First-principles data

Q: What does r2SCAN+rVV10 give for Pb4PoS3 (Amm2)?
A: The effective mass of electrons along the crystallographic b axis is 0.15 m0, the effective electron mass in the c direction is 0.24 m0 and the me* along a is 0.31 m0.

Task: estimate the DFT-r2SCAN result for orthorhombic NiNbB (Cmcm).
Answer: zz component of the Nb electric-field-gradient tensor in its principal axis system -2.32 ×10²¹ V/m², electric field gradient asymmetry η at the niobium nucleus 0.02, magnitude of the Nb quadrupole coupling constant 17.9 MHz, highest ν_NQR(Nb) 2.99 MHz, zz component of the Ni electric-field-gradient tensor in its principal axis system 2.38 ×10²¹ V/m² and electric field gradient asymmetry η at the nickel nucleus 0.03

Q: What does DFT-r2SCAN give for orthorhombic VTi3N4 (Cmmm)?
A: The logarithmic derivative of the magnetic moment with respect to volume is 1.68 and the hydrostatic bulk modulus is 282 GPa.

Task: estimate the DFT-r2SCAN result for cubic AmPuRa2O6 (Fm-3m).
Answer: unsigned on-site spin magnetic moment (Pu, w/ SOC) 3.02 Bohr magnetons and unsigned on-site spin magnetic moment (Am, w/ SOC) 4.75 Bohr magnetons

Q: What does DFT-r2SCAN give for tetragonal Au2Pd6Sc (P42/mnm)?
A: The Sc 3d partial density of states at the Fermi level per eV per Sc atom is 0.22, the Pd 4d partial density of states at the Fermi level per eV per Pd atom is 0.46 and the Au 5d partial density of states at the Fermi level per eV per Au atom is 0.11.

Q: What does DFT-r2SCAN give for trigonal OsRb2F6 (P-3m1)?
A: The net spin moment is 0.00 μB/atom.

Task: estimate the DFT-r2SCAN result for rhombohedral ZnAgPd2Sc4 (R-3m).
Answer: Sc 3d PDOS per atom integrated over occupied states 1.9, barycentre of the filled part of the Sc 3d band referenced to the Fermi energy -1.95 eV, Pd 4d PDOS per atom integrated over occupied states 9.3, barycentre of the filled part of the Pd 4d band referenced to the Fermi energy -3.53 eV, Ag 4d PDOS per atom integrated over occupied states 9.7 and barycentre of the filled part of the Ag 4d band referenced to the Fermi energy -5.60 eV

Task: estimate the r2SCAN+rVV10 result for tetragonal MnAg4Te4 (I-42m).
Answer: zz component of the Mn electric-field-gradient tensor in its principal axis system -0.30 ×10²¹ V/m², electric field gradient asymmetry η at the manganese nucleus 0.24, magnitude of the Mn quadrupole coupling constant 2.42 MHz, highest ν_NQR(Mn) 0.717 MHz, zz component of the Te electric-field-gradient tensor in its principal axis system 9.59 ×10²¹ V/m² and electric field gradient asymmetry η at the tellurium nucleus 0.03

Q: What does DFT-r2SCAN give for tetragonal MnBaGe (P4/nmm)?
A: The K0 is 30 GPa.

Q: What does DFT-r2SCAN give for monoclinic YbCa2SbO6 (Pc)?
A: The zz component of the Sb electric-field-gradient tensor in its principal axis system is -3.24 ×10²¹ V/m², the electric field gradient asymmetry η at the antimony nucleus is 0.73, the magnitude of the Sb quadrupole coupling constant is 42.6 MHz and the highest ν_NQR(Sb) is 11.8 MHz.

Task: estimate the DFT-r2SCAN result for hexagonal Al3Pd2Eu (P6/mmm).
Answer: bare Drude plasma energy 3.94 eV, lowest principal unscreened plasma frequency 3.57 eV, lowest-energy plasmon 14.08 eV, negative of the ratio of the real to the imaginary part of the permittivity at 633 nm 0.71, solar absorptance of an opaque sample 34 % and visible light transmittance of a 10 nm film 36 %

Q: What does DFT-r2SCAN give for tetragonal Zn8Ir4Y (I4/mmm)?
A: The Y 4d PDOS per atom integrated over occupied states is 2.4, the barycentre of the filled part of the Y 4d band referenced to the Fermi energy is -3.10 eV, the Ir 5d PDOS per atom integrated over occupied states is 8.5, the barycentre of the filled part of the Ir 5d band referenced to the Fermi energy is -2.78 eV, the Zn 3d PDOS per atom integrated over occupied states is 10 and the barycentre of the filled part of the Zn 3d band referenced to the Fermi energy is -7.49 eV.

Q: What does r2SCAN+rVV10 give for triclinic C6H14ClGdN10O7 (P-1)?
A: The Gd 5d PDOS per atom integrated over occupied states is 1.1, the centre of gravity of the occupied Gd 5d states with respect to the top of the valence band is -4.20 eV, the Gd 4f PDOS per atom integrated over occupied states is 7.0, the centre of gravity of the occupied Gd 4f states with respect to the top of the valence band is -2.91 eV, the C 2p PDOS per atom integrated over occupied states is 2.2 and the centre of gravity of the occupied C 2p states with respect to the top of the valence band is -6.10 eV.

Task: estimate the DFT-r2SCAN result for Pb2As3O6Br (P21/m).
Answer: linear pressure coefficient of Eg -66.1 meV/GPa, calculated band-gap deformation potential dE_g/d ln V 1.63 eV, calculated logarithmic volume derivative of the minimum direct bandgap 1.69 eV and hydrostatic bulk modulus 24.6 GPa

Task: estimate the r2SCAN+U result for monoclinic IrRh2CoO8 (P2/m).
Answer: colour parameter L* 60, a* coordinate in CIELAB color space -5, CIE b* -3 and chroma (C*ab) 6

Task: estimate the r2SCAN+rVV10 result for triclinic C15H17N3O3S (P-1).
Answer: N 2p PDOS per atom integrated over occupied states 3.5, centre of gravity of the occupied N 2p states with respect to the top of the valence band -5.77 eV, S 3p PDOS per atom integrated over occupied states 4.4 and centre of gravity of the occupied S 3p states with respect to the top of the valence band -1.61 eV

Task: estimate the r2SCAN+rVV10 result for cubic In7Br9 (Pa-3).
Answer: E above hull 0.0 meV atom⁻¹, E_coh per atom 2.80 eV atom⁻¹ and ρ 5.11 g/cm³

Q: What does DFT-r2SCAN give for rhombohedral V7Ti6 (R-3m)?
A: The imaginary part of the interband dielectric function at 3 eV is 17 and the imaginary part of the interband dielectric function at 5 eV is 7.8.

Q: What does DFT-r2SCAN give for rhombohedral Ga2Ni7La3 (R-3m)?
A: The shear modulus G is 41.9 GPa, the Young's modulus is 112 GPa, the Poisson's ratio ν is 0.33, the ρ is 8.39 g/cm³, the hydrostatic bulk modulus is 112 GPa and the Ranganathan–Ostoja-Starzewski anisotropy index is 0.42.

Task: estimate the DFT-r2SCAN result for rhombohedral Pd3Mg2Sc2 (R-3m).
Answer: ρ × λ (worst axis) 17.1 ×10⁻¹⁶ Ω m²

Q: What does DFT-r2SCAN give for monoclinic PdAg2SrF6 (P21/c)?
A: The heat of formation is -2.12 eV atom⁻¹.

Task: estimate the DFT-r2SCAN result for cubic GaIr7 (Fm-3m).
Answer: elastic constant C11 536 GPa, elastic constant C12 245 GPa and elastic constant C44 225 GPa

Task: estimate the r2SCAN+U result for Ca2BiFeO6 (C2/m).
Answer: electron band mass 0.75 m0

Q: What does DFT-r2SCAN give for hexagonal GaRhTa (P-62m)?
A: The K0 is 219 GPa.

Task: estimate the DFT-r2SCAN result for Sc4BiAs2 (Cmcm).
Answer: plasma frequency ωp 2.22 eV, √⟨v_F²⟩ 2.61 ×10⁵ m/s, ρ0λ product 27.5 ×10⁻¹⁶ Ω m², min. plasma freq. 1.21 eV, Drude plasma energy (maximum over directions) 2.66 eV and electrical resistivity times electron mean free path (ρ·λ) for transport along the best axis 19.0 ×10⁻¹⁶ Ω m²

Q: What does DFT-r2SCAN give for monoclinic Ir2Rh5Ni5 (C2/m)?
A: The average net Bader charge per Ni atom is 0.22 e, the average net Bader charge per Rh atom is -0.09 e and the average net Bader charge per Ir atom is -0.33 e.

Q: What does DFT-r2SCAN give for trigonal SnIn3Cu8 (P3m1)?
A: The width of the hyperbolic region is 0.00 eV and the mean imaginary dielectric constant ε₂ due to interband transitions at wavelengths of 800 to 2500 nm is 55.

Q: What does r2SCAN+rVV10 give for AgInAlSe4 (I-4)?
A: The m(Ag) is 0.08 Bohr magnetons and the m(Se) is 0.07 Bohr magnetons.

Task: estimate the DFT-r2SCAN result for cubic Pu3ScK4O12 (Im-3m).
Answer: unsigned on-site spin magnetic moment (O, w/ SOC) 0.09 Bohr magnetons and total ms (with SOC) 6.60 μB per formula unit

Task: estimate the r2SCAN+rVV10 result for monoclinic Al5AgPo8 (C2).
Answer: N(EF) with SOC 0.005 per eV per atom

Q: What does DFT-r2SCAN give for tetragonal Sn6Ir4La (I-42m)?
A: The mean imaginary dielectric constant ε₂ due to interband transitions at wavelengths of 800 to 2500 nm is 11.

Q: What does r2SCAN+rVV10 give for cubic Y3BBi (Pm-3m)?
A: The zz component of the Y electric-field-gradient tensor in its principal axis system is -27.1 ×10²¹ V/m², the electric field gradient asymmetry η at the yttrium nucleus is 0.00, the zz component of the B electric-field-gradient tensor in its principal axis system is 0.00 ×10²¹ V/m² and the zz component of the Bi electric-field-gradient tensor in its principal axis system is 0.00 ×10²¹ V/m².